DFT results

HfI4 adsorbed on Mo(110), with half a layer of O in threefold hollows (2×1), coverage 0.89 per nm², intact by vdW-DF2 -> shortest Hf-O bond length between adsorbate and surface 2.08 Å
O2(ads) on NiSi(111) with Ni/Si termination by rev-vdW-DF2 (remark: this method missed its lab check) -> energy of adsorption (negative = exothermic) -3.15 eV, formation energy relative to H2O(g) and H2(g) 1.70 eV